Calculations on the Nb_Ta defect in S4TaTl3 (I-43m, cubic) (1/4 substitution) with SevenNet-0 (machine-learned potential) yield a substitution energy E_sub of 0.3 eV.
With DFT-r2SCAN, we obtain for the Ru_Ti defect (7-fold site) in Se4Ti5 (I4/m, tetragonal) (1/15 substitution) a substitution energy E_sub of 1.5 eV.
With DFT-PBEsol, we obtain for a neutral Cd-on-Te antisite (next to 1 Cd and 3 Pb) in PbCd2Te3 (Pmn21) (24-atom cell, from the pure elements) a formation enthalpy of 1.7 eV.
With r2SCAN+SOC, we obtain for C2SiTa2Ti (I4mm, tetragonal) a mean density of states in a window of roughly ±0.4 eV centred on E_F of 0.280 states/eV per atom.
Calculations on the (10-10) surface plane of CaN2Ta (R-3m, rhombohedral) (5.4 Å thick film) with DFT (LDA) (remark: doubtful: it includes the strain energy of another functional's geometry) yield a surface energy per unit area of 2.4 J/m².
With DFT-HSE06, we obtain for the (10-10) surface of Sc3IrO (R-3c) (3.5 Å film) (remark: doubtful: it includes the strain energy of another functional's geometry) a surface energy per unit area of 1.2 J/m².
Calculations on Al2La2Pd (C2/m, monoclinic) with OFR2 (remark: doubtful: it includes the strain energy of another functional's geometry) yield an E_f of -0.6 eV per atom.
Calculations on HfZrN2 (P321) with DFT-HSE06 yield a computed energy gap of 0.0 eV.
Calculations on GeMn8Os2Si (C2/m, monoclinic) with SevenNet-0 (machine-learned potential) yield a Debye temperature (elastic) of 347.8 K.
With DFT-HSE06, we obtain for the (001) surface plane of Au2PRbSe4 (I222, orthorhombic) (13.1 Å thick film) a computed lowest direct bandgap of 2.592 eV.
Calculations on the (110) surface plane of CoGaMnRh (F-43m, cubic) (6.2 Å thick film) with DFT-r2SCAN yield a mean density of states in a window of roughly ±0.2 eV centred on E_F of 0.437 states/eV per atom, a spin polarization around the Fermi energy of -6.90 % and a largest atomic spin magnetic moment of 4.026 μ_B.
Calculations on a sheet of W2S3Te (C2/m) (1 layer) with rev-vdW-DF2 (remark: doubtful) yield an electron affinity (EA) of 4.4 eV.
With DFT-r2SCAN, we obtain for the Pb_W defect (site 2 of 2) in monoclinic tungstic oxide (P2_1/c, monoclinic) (1/8 substitution) (remark: doubtful) a cell spin magnetic moment of 2 μ_B.
Calculations on Lu substituting for Y (12-fold site) in Y4O (Pm-3m) (1 in 32) with rev-vdW-DF2 (remark: doubtful: it includes the strain energy of another functional's geometry) yield a substitution energy E_sub of -0.1 eV.
Calculations on the neutral Cu_i defect in F6K4Pb (R-3c, rhombohedral) (44 atoms/cell) with DFT-HSE06 yield a computed largest eigenvalue gap in the neighborhood of the Fermi level of 1.805 eV, a computed energy of the lowest unoccupied state relative to the highest occupied state of 1.688 eV, a cell spin magnetic moment of 1 μ_B and a largest atomic spin magnetic moment of 0.259 μ_B.
With DFT-PBEsol, we obtain for Cu5PdY6 (Cmmm, orthorhombic) (remark: without LO-TO splitting) a top zone-centre optical mode of 175 cm⁻¹.
Calculations on Al4As4SeZn (R3m, rhombohedral) with MACE-MPA-0+D3(BJ) (machine-learned potential) yield an average volume per atom of 23 Å3/atom.
Calculations on HfMgPdPt (F-43m, cubic) with OFR2 (remark: doubtful: it includes the strain energy of another functional's geometry) yield an E_f of -0.9 eV per atom.
With DFT-HSE06, we obtain for the (010) surface plane of CdGe2Na6 (C2/m, monoclinic) (7.8 Å thick film) a computed energy gap of 0.0 eV.
Calculations on La2FeAlC (P4/mmm) with DFT-PBEsol yield a second-order elastic constant C13 of 37.20 GPa, a second-order elastic constant C33 of 271.2 GPa, a second-order elastic constant C44 of 40.98 GPa, a largest atomic spin magnetic moment of 0.538 μ_B, a Poisson's ratio (Hill) of 0.299 and an isotropic aggregate V_P of 4.882 km s⁻¹.
With PBEsol+D3(BJ), we obtain for the (010) surface plane of BiCuS3Sr (P2_1/m, monoclinic) (5.9 Å thick film) (remark: doubtful: it includes the strain energy of another functional's geometry) a surface energy per unit area of 1.1 J/m².
Calculations on MoPtS6Sn (P312, trigonal) with LDA (VWN) yield a computed lowest direct bandgap of 0.408 eV.
With TM, we obtain for AlInSc (P-6m2, hexagonal) a mean density of states in a window of roughly ±0.4 eV centred on E_F of 0.438 states/eV per atom.
Calculations on a neutral Pt-on-Hf antisite in Mg2HfPt3 (P-3m1) (36-atom cell) with DFT (LDA) yield a mean density of states in a window of roughly ±0.4 eV centred on E_F of 0.453 states/eV per atom.
Calculations on the (110) surface of CdCN2 (I-42d) (13.8 Å film) with PET-OMAD-S (machine-learned potential) yield a surface energy per unit area of 0.3 J/m².
With SevenNet-l3i5 (machine-learned potential), we obtain for O4TiV (I4_1md, tetragonal) a polycrystalline transverse sound velocity of 4.606 km s⁻¹ and a Debye temperature (elastic) of 701.0 K.
With DFT (LDA), we obtain for CsNdS2 (R-3m, rhombohedral) a magnetic moment of 0.8 μB/atom.
Calculations on the (100) surface plane of AsBiLaNi2 (P4/nmm, tetragonal) (8.8 Å thick film) with DFT-PBEsol (remark: doubtful: the cells may differ in a second way, such as a distortion that only some of them made, so their differences needn't come from the stated change) yield a work function of 4.0 eV.
Calculations on the (11-20) surface plane of BaCaGe2Ni4 (P-6m2, hexagonal) (10.2 Å thick film) with DFT-r2SCAN (remark: doubtful) yield a mean density of states in a window of roughly ±0.2 eV centred on E_F of 0.653 states/eV per atom.
Calculations on the (010) surface plane of Ge2NiPt (P2_1/m, monoclinic) (3.6 Å thick film) with DFT-PBEsol (remark: doubtful) yield a mean density of states in a window of roughly ±0.2 eV centred on E_F of 0.531 states/eV per atom.
With DFT-HSE06, we obtain for the neutral Ga_Ge defect in GaGeIr2La (P4/nmm, tetragonal) (30-atom cell, chemical potentials of the pure elements) (remark: doubtful: it includes the strain energy of another functional's geometry) a formation enthalpy of 0.2 eV.
With DFT-PBEsol, we obtain for a film, in (0001) orientation, of Au3Mn (≈9 Å thick, Au → Pt substitution at the outermost Au sites) a largest atomic spin magnetic moment of 4.182 μ_B.